First-principles data

With optB86b-vdW, we obtain for IrI2F2 (space group No. 65) a magnetic moment of 0.00 μB per atom.
Calculations on Ba4N2IBr (space group No. 166) with r2SCAN+rVV10 yield a magnetic moment of 0.00 μB per atom.
Calculations on BaGa2Ge2 (space group No. 139) with DFT-PBE yield a magnetic moment of 0.00 μB per atom.
With DFT-PBEsol, we obtain for Na2Dy3O(BO3)3 (space group No. 1) (remark: 4f moments left out) a magnetic moment of 0.00 μB per atom.
With optB88-vdW, we obtain for Bi2TeCl (space group No. 166) a magnetic moment of 0.00 μB per atom.
Calculations on CdTaS2 (space group No. 194) with DFT-PBEsol yield a magnetic moment of 0.00 μB per atom.
Calculations on MgZn(OH)4 (space group No. 164) with HSE06+D3 yield a magnetic moment of 0.00 μB per atom.
With r2SCAN+rVV10, we obtain for CrPS4 (space group C2/m) a magnetic moment of 0.00 μB per atom.
Calculations on TlSn2Cl5 (space group No. 140) with r2SCAN+rVV10 yield a magnetic moment of 0.00 μB per atom.
With r2SCAN+rVV10, we obtain for Co2AsTe2 (space group No. 194) a magnetic moment of 0.00 μB per atom.
Calculations on Na5AgSb2S6 (space group No. 6) with DFT-r2SCAN yield a magnetic moment of 0.00 μB per atom.
With DFT-r2SCAN, we obtain for K4Mg4H3F9 (space group No. 223) a magnetic moment of 0.00 μB per atom.
With DFT-r2SCAN, we obtain for K2In7 (space group P-3m1) a magnetic moment of 0.00 μB per atom.
Calculations on barium thorate (BaThO3) (space group No. 62) with DFT-r2SCAN yield a magnetic moment of 0.00 μB per atom.
With DFT-r2SCAN, we obtain for Ac2TiO5 (space group No. 62) a magnetic moment of 0.00 μB per atom.
With DFT-HSE06, we obtain for Be2SbN3 (space group No. 36) a magnetic moment of 0.00 μB per atom.
Calculations on Li2AlB4 (space group No. 166) with r2SCAN+rVV10 yield a magnetic moment of 0.00 μB per atom.
Calculations on ErMgZn2 (space group No. 225) with DFT-r2SCAN (remark: 4f moments left out) yield a magnetic moment of 0.00 μB per atom.
With DFT-r2SCAN, we obtain for Lu3CSb (space group No. 221) a magnetic moment of 0.00 μB per atom.
Calculations on Cu2In (space group No. 227) with DFT-r2SCAN yield a magnetic moment of 0.00 μB per atom.
Calculations on PbNb2S4 (space group R-3m) with DFT-r2SCAN yield a magnetic moment of 0.00 μB per atom.
Calculations on barium yttrium tantalate (Ba2YTaO6) (space group No. 87) with DFT-r2SCAN yield a magnetic moment of 0.00 μB per atom.
Calculations on ZrMoP2 (space group Imm2) with DFT-r2SCAN yield a magnetic moment of 0.00 μB per atom.
With DFT-r2SCAN, we obtain for Au5Hg (space group C2/m) a magnetic moment of 0.00 μB per atom.
Calculations on Hg2UO4 (space group No. 10) with r2SCAN+rVV10 yield a magnetic moment of 0.00 μB per atom.
Calculations on Zr5Sn4 (space group No. 193) with DFT-r2SCAN yield a magnetic moment of 0.00 μB per atom.
Calculations on RuPtP (space group F-43m) with DFT-r2SCAN yield a magnetic moment of 0.00 μB per atom.
Calculations on Ba2ZnAlGe2 (space group No. 187) with DFT-PBE yield a magnetic moment of 0.00 μB per atom.
Calculations on lithium zinc nitride (LiZnN) (space group No. 131) with rev-vdW-DF2 yield a magnetic moment of 0.00 μB per atom.
Calculations on TlSeH (space group Pbcm) with DFT-r2SCAN yield a magnetic moment of 0.00 μB per atom.
Calculations on K2AgPS4 (space group No. 82) with DFT-r2SCAN yield a magnetic moment of 0.00 μB per atom.
With DFT-r2SCAN, we obtain for antimony trioxide (Sb2O3) (space group No. 45) a magnetic moment of 0.00 μB per atom.